First-principles data

* corundum (Al$_2$O$_3$), zinc dopant on an aluminum site paired with a carbon dopant on an oxygen site (Zn$_{Al}$–C$_{O}$), in its lowest form at each charge: HSE06 hybrid DFT (remark: not checked against measurements) defect relaxation volume in charge state +1 at E$_F$ = E$_{VBM}$ 9.0 Å^3, ΔV$_{rel}$ (q = +1, E$_F$ = E$_C$) 17.2 Å^3, change in formation energy per unit tensile biaxial strain in the (001) plane for charge state +1 with the Fermi level at the valence band maximum -230 meV/%, strain derivative of the defect formation energy for uniaxial stress along [100] (tensile strain positive), charge state +1, E$_F$ at the VBM, minimum over defect orientations -196 meV/%, maximum strain derivative of the defect formation energy over orientations, uniaxial tension along [100], charge state +1, Fermi level at the VBM -2 meV/%
* c-BN, oxygen dopant on a nitrogen site paired with a beryllium dopant on a boron site (O$_{N}$–Be$_{B}$), in its lowest form at each charge: r2SCAN meta-GGA (remark: not checked against measurements) relaxation volume ΔV$_{rel}$ of the 0 charge state 2.3 Å^3, dE_f/dε for biaxial strain in the (001) plane, tension positive, q = 0 -88 meV/%, rate of change of the formation energy with uniaxial-stress tensile strain along [110], q = 0, lowest value over orientations -51 meV/%, maximum ∂E$_{form}$/∂ε over orientations, uniaxial tension along [110] with lateral relaxation, charge state 0 -39 meV/%
* 4H-SiC, silicon–carbon divacancy (V$_{Si}$–V$_{C}$), in its lowest form at each charge: DD-r2SCAN (remark: the spin is unsure; not checked against measurements) defect relaxation volume in charge state +1 at E$_F$ = E$_{VBM}$ 0.6 Å^3, ΔV$_{rel}$ (q = +1, E$_F$ = E$_C$) 1.1 Å^3, change in formation energy per unit tensile biaxial strain in the (001) plane for charge state +1 with the Fermi level at the valence band maximum 34 meV/%, strain derivative of the defect formation energy for uniaxial stress along [100] (tensile strain positive), charge state +1, E$_F$ at the VBM, minimum over defect orientations -4 meV/%, maximum strain derivative of the defect formation energy over orientations, uniaxial tension along [100], charge state +1, Fermi level at the VBM 23 meV/%
* wurtzite GaN (P63mc), Cd on Ga's site next to Mg on Ga's site, in its lowest form at each charge: r2SCAN meta-GGA (remark: not checked against measurements) relaxation volume ΔV$_{rel}$ of the 0 charge state 11.0 Å^3, dE_f/dε for biaxial strain in the (001) plane, tension positive, q = 0 -250 meV/%, rate of change of the formation energy with uniaxial-stress tensile strain along [100], q = 0, lowest value over orientations -117 meV/%, maximum ∂E$_{form}$/∂ε over orientations, uniaxial tension along [100] with lateral relaxation, charge state 0 -68 meV/%
* zinc-blende GaSb (F-43m), vanadium (V, which isn't a vacancy) on Ga's site, in its lowest form at each charge: DD-r2SCAN (remark: not checked against measurements) relaxation volume ΔV$_{rel}$ of the 0 charge state 3.3 Å^3, dE_f/dε for biaxial strain in the (001) plane, tension positive, q = 0 -13 meV/%, strain derivative of the defect formation energy under uniaxial tension along [110], charge state 0 -6 meV/%
* HfN (Fm-3m), Hf vacancy at the coherent twin boundary through the cations on (111): r2SCAN meta-GGA relaxation volume far from the fault -2.7 Å^3
* monoclinic HfO$_2$ (P2$_1$/c, no. 14), niobium dopant on a hafnium site paired with a lutetium dopant on a hafnium site (Nb$_{Hf}$–Lu$_{Hf}$), in its lowest form at each charge: DD-r2SCAN (remark: not checked against measurements) relaxation volume ΔV$_{rel}$ of the 0 charge state 1.2 Å^3, dE_f/dε for biaxial strain in the (001) plane, tension positive, q = 0 -17 meV/%, strain derivative of the defect formation energy under uniaxial tension along [100], charge state 0 -5 meV/%
* α-quartz SiO$_2$, interstitial hydrogen paired with a tin dopant on a silicon site (H$_{i}$–Sn$_{Si}$), in its lowest form at each charge: HSE06 hybrid DFT (remark: not checked against measurements) defect relaxation volume in charge state +1 at E$_F$ = E$_{VBM}$ 9.7 Å^3, ΔV$_{rel}$ (q = +1, E$_F$ = E$_C$) 26.5 Å^3, change in formation energy per unit tensile biaxial strain in the (001) plane for charge state +1 with the Fermi level at the valence band maximum -39 meV/%, strain derivative of the defect formation energy for uniaxial stress along [100] (tensile strain positive), charge state +1, E$_F$ at the VBM, minimum over defect orientations -46 meV/%, maximum strain derivative of the defect formation energy over orientations, uniaxial tension along [100], charge state +1, Fermi level at the VBM 15 meV/%
* zinc-blende GaAs (F$\bar{4}$3m, no. 216), interstitial argon (Ar$_{i}$), in the lowest form on its migration path: r2SCAN meta-GGA (remark: this method missed its lab check) relaxation volume ΔV$_{rel}$ of the 0 charge state 28.8 Å^3
* HfSiO4 (I41/amd), Ti on Hf's site next to a vacancy of O, in its lowest form at each charge: DD-r2SCAN (remark: not checked against measurements) defect relaxation volume in charge state +2 at E$_F$ = E$_{VBM}$ -3.3 Å^3, ΔV$_{rel}$ (q = +2, E$_F$ = E$_C$) 4.4 Å^3, change in formation energy per unit tensile biaxial strain in the (001) plane for charge state +2 with the Fermi level at the valence band maximum 57 meV/%, strain derivative of the defect formation energy for uniaxial stress along [100] (tensile strain positive), charge state +2, E$_F$ at the VBM, minimum over defect orientations -85 meV/%, maximum strain derivative of the defect formation energy over orientations, uniaxial tension along [100], charge state +2, Fermi level at the VBM 139 meV/%
* wurtzite AlN (P6$_3$mc, no. 186), zirconium dopant on an aluminum site paired with a silicon dopant on an aluminum site (Zr$_{Al}$–Si$_{Al}$), in its lowest form at each charge: DD-r2SCAN (remark: not checked against measurements) defect relaxation volume in charge state +1 at E$_F$ = E$_{VBM}$ 6.2 Å^3, ΔV$_{rel}$ (q = +1, E$_F$ = E$_C$) 13.2 Å^3, change in formation energy per unit tensile biaxial strain in the (001) plane for charge state +1 with the Fermi level at the valence band maximum -115 meV/%, strain derivative of the defect formation energy for uniaxial stress along [100] (tensile strain positive), charge state +1, E$_F$ at the VBM, minimum over defect orientations -74 meV/%, maximum strain derivative of the defect formation energy over orientations, uniaxial tension along [100], charge state +1, Fermi level at the VBM -12 meV/%
* C (Fd-3m), S on C's site next to interstitial C, in its lowest form at each charge: HSE06 hybrid DFT defect relaxation volume in charge state +2 at E$_F$ = E$_{VBM}$ 16.4 Å^3, ΔV$_{rel}$ (q = +2, E$_F$ = E$_C$) 18.1 Å^3, minimum dE_f/dε over defect orientations for biaxial tensile strain in the (001) plane, q = +2, E$_F$ at the VBM -1091 meV/%, biaxial strain coefficient of the defect formation energy ((001) plane, tensile positive), highest value over all orientations, charge state +2, Fermi energy at the valence-band edge -605 meV/%, strain derivative of the defect formation energy for uniaxial stress along [110] (tensile strain positive), charge state +2, E$_F$ at the VBM, minimum over defect orientations -597 meV/%, maximum strain derivative of the defect formation energy over orientations, uniaxial tension along [110], charge state +2, Fermi level at the VBM -274 meV/%
* Ge-I, nitrogen substitutional paired with an indium substitutional (N$_{Ge}$–In$_{Ge}$), in its lowest form at each charge: HSE06 hybrid DFT relaxation volume ΔV$_{rel}$ of the 0 charge state -16.6 Å^3, dE_f/dε for biaxial strain in the (001) plane, tension positive, q = 0 97 meV/%, rate of change of the formation energy with uniaxial-stress tensile strain along [110], q = 0, lowest value over orientations 43 meV/%, maximum ∂E$_{form}$/∂ε over orientations, uniaxial tension along [110] with lateral relaxation, charge state 0 53 meV/%
* zinc-blende CdTe (F-43m), Sn on Cd's site, in its lowest form at each charge: r2SCAN meta-GGA (remark: not checked against measurements) defect relaxation volume in charge state +1 at E$_F$ = E$_{VBM}$ 16.9 Å^3, ΔV$_{rel}$ (q = +1, E$_F$ = E$_C$) 29.7 Å^3, change in formation energy per unit tensile biaxial strain in the (001) plane for charge state +1 with the Fermi level at the valence band maximum -28 meV/%, strain coefficient of the formation energy for uniaxial stress along [110], tension positive, charge state q = +1, E$_F$ = VBM -14 meV/%
* β-Ga2O3 (C2/m), Fe on Ga's site next to interstitial Li, in its lowest form at each charge: DD-r2SCAN (remark: not checked against measurements) defect relaxation volume in charge state +1 at E$_F$ = E$_{VBM}$ 7.6 Å^3, ΔV$_{rel}$ (q = +1, E$_F$ = E$_C$) 14.8 Å^3
* cubic Ni$_3$Al (Pm$\bar{3}$m, no. 221), interstitial bromine (Br$_{i}$), most stable site, Br next to 6 Ni, host Ni displaced off the lattice sites: r2SCAN meta-GGA (remark: run without spin, though r2SCAN would give the crystal moments; rough, from a coarse k-mesh) Ω$_{rel}$ 28.5 Å^3